| crystal | symmetry | functional | result | experiment |
|---|---|---|---|---|
| ZrScS2 | R3m, rhombohedral | r2SCAN | g(E_F) 0.69 per eV per atom | - |
| TaCuO3 | C2/m, monoclinic | r2SCAN | G 31.6 GPa; Young's modulus 81.2 GPa; Poisson's ratio σ 0.28; crystal density 7.07 g/cm3; bulk modulus 43.9 GPa; elastic anisotropy index Aᵁ 3.3 | - |
| Zn2Rh4NiTi | P4/mmm, tetragonal | r2SCAN | ε″ (interband, 0.5 eV) 40; ε″ (interband, 0.75 eV) 41; ε″ (interband, 1 eV) 57; ε″ (interband, 1.25 eV) 42; ε″ (interband, 1.5 eV) 34; ε″ (interband, 2 eV) 31 | - |
| MgHf2Pd9 | P4/mmm | r2SCAN | g(E_F) 0.41 per eV per atom | - |
| Fe2ZnF6 | P42/mnm, tetragonal | r²SCAN+U | effective mass of electrons 0.50 m₀ | - |
| EuC10 | Im-3, cubic | r2SCAN | λ_dip (reflectance) 390 nm; reflectance at the dip minimum 26 % | - |
| CeMnP2O8 | P-3m1, trigonal | r²SCAN+U | effective hole mass parallel to the ab plane 3.6 m₀; hole effective mass along the c axis 4.8 m₀ | - |
| SnAs2 | Pa-3, cubic | r²SCAN+rVV10 | density of states at the Fermi energy including spin-orbit interaction 0.29 per eV per atom | - |
| Pd2DySi | Pnma, orthorhombic | r2SCAN | formation energy per atom -1.0 eV atom⁻¹ | - |
| Pd4Co | I4/mmm, tetragonal | r2SCAN | fractional change in magnetic moment per fractional change in volume -0.21; bulk modulus 179 GPa | - |
| Zn2PdMn | I4/mmm, tetragonal | r2SCAN | elastic constant C11 170 GPa; elastic constant C12 113 GPa; elastic constant C13 106 GPa; elastic constant C33 145 GPa; elastic constant C44 82.2 GPa; elastic constant C66 81.0 GPa | - |
| Se | Cc, monoclinic | HSE06 | calculated electronic band gap 2.2 eV | Se (P3121): band gap 1.74 eV |
| Al2PdNi2 | P4/mbm, tetragonal | r2SCAN | formation energy per atom -0.6 eV atom⁻¹ | - |
| Pd2LiO4 | Imma, orthorhombic | r2SCAN | formation energy relative to the convex hull 37 meV atom⁻¹; atomisation energy per atom 3.90 eV atom⁻¹; crystal density 5.90 g/cm3 | - |
| C13H15NOS2 | P21, monoclinic | r²SCAN+rVV10 | per-atom electron population of the occupied C(2p) states 2.8; VBM-referenced center of mass of the occupied C 2p partial DOS -4.79 eV; per-atom electron population of the occupied H(1s) states 0.7; VBM-referenced center of mass of the occupied H 1s partial DOS -5.27 eV; per-atom electron population of the occupied O(2p) states 4.6; VBM-referenced center of mass of the occupied O 2p partial DOS -3.41 eV | - |
| Au5Pt3 | P2/m, monoclinic | r2SCAN | volume-specific absorption cross-section σ_abs/V of a small sphere in H₂O (400–700 nm) 21 μm²/μm³; volume-specific absorption cross-section σ_abs/V of a small sphere in H₂O (700–1350 nm) 3.6 μm²/μm³ | - |
| W3Ta5 | P4/mmm, tetragonal | r2SCAN | L* value 77; a* value -1; b* 2; CIELAB chroma C* 2 | - |
| AlGa2Sc | P4/mmm, tetragonal | r2SCAN | magnitude of the Ga quadrupole coupling constant 26.6 MHz; highest NQR transition frequency for Ga 13.9 MHz; principal component of the electric field gradient at the aluminum site 2.07 ×10²¹ V/m²; quadrupole asymmetry parameter for aluminum 0.00; magnitude of the Al quadrupole coupling constant 7.33 MHz; highest NQR transition frequency for Al 2.20 MHz | - |
| NpBr3Cl | Pmma, orthorhombic | r²SCAN+rVV10 | formation energy relative to the convex hull 21 meV atom⁻¹; atomisation energy per atom 3.86 eV atom⁻¹; crystal density 5.13 g/cm3; SOC-corrected formation energy -1.716 eV atom⁻¹ | - |
| Tc2LaNaO8 | I-4, tetragonal | r2SCAN | electron DOS effective mass 2.0 m₀; CB effective density of states at 300 K 6.9e+19 cm⁻³; CB1–CB2 separation within the CBM spin channel 0.35 eV; opposite-spin CB edge relative to the overall CB minimum 0.04 eV; hole eff. mass 15 m₀; density of states effective mass of holes 12 m₀ | - |
| C6H6CoNO3P | P-1, triclinic | r²SCAN+rVV10 | effective mass of electrons 2.50 m₀ | - |
| Zn4Sc3Ca | P4/mmm, tetragonal | r2SCAN | ε″ (interband, 0.5 eV) 42; ε″ (interband, 0.75 eV) 28; ε″ (interband, 1 eV) 13; ε″ (interband, 1.25 eV) 12; ε″ (interband, 1.5 eV) 15; ε″ (interband, 2 eV) 15 | - |
| V4Zr9S | Cmcm, orthorhombic | r2SCAN | mean Zr Bader volume 20.6 Å3; mean V Bader volume 17.9 Å3; mean S Bader volume 21.6 Å3 | - |
| GaRh2CaSi | P4/nmm, tetragonal | r2SCAN | ε_1 at 633 nm -7.3; ε_2 at 633 nm 15 | - |